DFT results

## diffusive transport of chlorine along the Σ3[1-10](111) symmetric tilt GB in molybdenum (bcc)
RPBE results
remark: the same calculation in r2SCAN missed its lab check
segregation energy from its most stable site in bulk Mo (negative if bound): -1.62 eV